- intermetallic NiAl in Pm-3m, #221, randomly placed Mo atoms on Ni sites, Ni-site fraction 6%, overall site fraction 2.8/100, no phonons, direction-averaged: r2SCAN + Kubo-Greenwood on PBEsol geometries residual resistivity 34.2 μΩ cm, residual resistivity per defect concentration 12 μΩ cm per % of sites